{"compound": "aqueous oxidation of the Si-H bond of Si(SiH3)3-H (a cluster model of silicon) by H2O2 with NH3", "system": "3 additional explicit water molecules, 1 M preassociated etchant, stepwise oxidation", "method": "LC-ωPBE-D3(BJ)/SMD//B3LYP-D4", "remark": "this method missed its lab check; the change with temperature is unreliable", "log10 of the Eyring rate per bond in s⁻¹ (80 °C, 1 mol/L of preassociated etchant)": -11.0}
{"compound": "amorphous In-Zn-O with In:Zn = 1:2", "system": "O atom (bonded to 1 In and 3 Zn; 2.93 Å from the defect) (the higher in coupling of 2 such) at an O vacancy holding one H (charge -1; as H on metal; the missing O was bonded to 1 In and 3 Zn; nearest metals In at 1.9 Å, Zn at 1.9 Å, Zn at 2.3 Å, Zn at 2.4 Å and Zn at 3.6 Å)", "method": "HSE06 on r2SCAN geometries", "remark": "such values missed their lab check; a learned potential made the glass; it may ionize in a larger cell; metals trap two of the electrons, and in HSE06 such forms are almost never as stable as charge +1", "quadrupole coupling C_Q of ¹⁷O [MHz]": 2.46}
{"compound": "diamond cubic silicon", "system": "vacancy (V_Si), spin magnetic moments of 1 and 0 μB in charge states -1 and -2, respectively", "method": "HISS", "remark": "the spin is unsure; such values missed their lab check", "relaxation energy (charge -1, from the geometry of charge -2) [eV]": 0.37, "relaxation energy (charge -2, from the geometry of charge -1) [eV]": 0.34}
{"compound": "[Cu(H₃SiO₄)(H₂O)]⁰(aq)", "system": "linear, singlet, ligand bound by 1 O, protonated at O ×3; ligand, in any protonation state: silicate", "method": "ωB97M-V/SMD//B3LYP-D4 with 12 explicit outer waters", "total intrinsic atomic orbital charge on the outer waters [e]": 0.05}
{"compound": "Hg₂K", "space_group": "Imma", "system": "relaxed using the r2SCAN functional, a the shortest axis and c the longest", "method": "DFT-r2SCAN", "mean Fermi velocity [×10⁵ m/s]": 6.71}
{"compound": "vacuum-separated ZrO₂ (100) slab containing 6 cation layers and constructed from the monoclinic structure (space group P21/c)", "system": "3 H₂O adsorbed on each surface per 28 Å² cell", "method": "r2SCAN+rVV10", "remark": "not checked against measurements", "surface stress along the cell's 5.23 Å edge (positive if tensile) [N/m]": -0.70, "surface stress perpendicular to the cell's 5.23 Å edge (positive if tensile) [N/m]": 0.86, "magnitude of the shear surface stress along the cell's 5.23 Å edge [N/m]": 0.00}
{"compound": "N on O's site in amorphous In-Ga-Zn oxide (In:Ga:Zn = 2:1:1)", "system": "at an O site originally bonded to Ga at 1.83 Å, Ga at 1.88 Å, In at 2.12 Å", "method": "DFT-HSE06", "remark": "a learned potential made the glass; not checked against measurements, and a related check on crystals missed; a single hole may be bound too weakly; one site in one model", "effective correlation energy U [eV]": -0.26}
{"compound": "Ru in place of one N atom 4.3 Å below the TiN(100) surface", "method": "RPBE on rescaled rev-vdW-DF2 geometries", "remark": "the same calculation in rev-vdW-DF2 missed its lab check on pure metals", "substitution energy (Ru taken from solid Ru, N returned to gaseous NH3 minus 3/2 H2) [eV]": 6.70}
{"compound": "2H-tungsten disulphide", "system": "In dopant on a W site (In_W)", "method": "r2SCAN+rVV10", "distance from the In atom to its nearest neighbour, S (charge 0) [Å]": 2.55, "displacement of the In atom from the lattice site (charge 0) [Å]": 0.06, "distance from the In atom to its nearest neighbour, S (charge -2) [Å]": 2.53, "displacement of the In atom from the lattice site (charge -2) [Å]": 0.05}
{"compound": "Cu", "space_group": "Fm-3m", "system": "(320) surface, unreconstructed, vicinal to (110)", "method": "r2SCAN+rVV10 on rescaled PBEsol geometries", "remark": "not checked against measurements", "surface energy [J/m²]": 2.2, "observed": "Cu (Fm-3m): mean surface energy 1.65 J/m² (solid-vapour)"}
{"compound": "the gas-phase silylation InCl3 + Si2H6 → In(SiH3)Cl2 + SiH3Cl", "method": "transition-state theory with Eckart tunneling on PBE0-D3(BJ)//ωB97X-D3(BJ)", "remark": "not checked against measurements", "log10 of the rate constant in cm³ molecule⁻¹ s⁻¹ (100 °C, high-pressure limit)": -27.6, "log10 of the rate constant in cm³ molecule⁻¹ s⁻¹ (200 °C, high-pressure limit)": -24.7, "log10 of the rate constant in cm³ molecule⁻¹ s⁻¹ (300 °C, high-pressure limit)": -22.8, "log10 of the rate constant in cm³ molecule⁻¹ s⁻¹ (400 °C, high-pressure limit)": -21.5}
{"compound": "Si dangling bond bonded to two Si atoms and one Ge atom near the interface of a HfO₂/SiO₂ gate stack on strained Si₀.₇₅Ge₀.₂₅(001), Si₀.₇₅Ge₀.₂₅ at the in-plane lattice constant of Si", "system": "0.4 Å into the Si0.75Ge0.25 from interface 1, the upper (001) face of Si0.75Ge0.25 against SiO2, total charge 0, reaction: among the atoms of Si• + HF, a step that breaks Ge-Si, Hf-F and O-H and forms Si-F and Si-H", "method": "RPBE", "remark": "one path at one site in one model; not checked against measurements", "reaction energy (final less initial state) [eV]": 0.75}